Calculated properties

Within GAM, C12H8Br2AuN4 (P-1) (remark: doubtful: the average over energy may be far from the value at the Fermi level itself, and can even change the other way) is found to have an average DOS within approximately ±0.4 eV of the Fermi level of 0.104 states/eV per atom. CoV<sub>3</sub> (Pm-3n, No. 223) was studied in r2SCAN, where its average DOS within approximately ±0.2 eV of the Fermi level equals 0.643 states/eV per atom. Mg2Hg6S5Se3 (P3m1) was studied in PET-OMat-S+D3(BJ) (machine-learned potential), where its V/N equals 26.3 A^3/atom. Within LDA, ClCs<sub>2</sub>CuI<sub>5</sub>Mn (Fmm2, No. 42) (↑↑↓ spin order) is found to have a computed electronic band gap of 0.15 eV.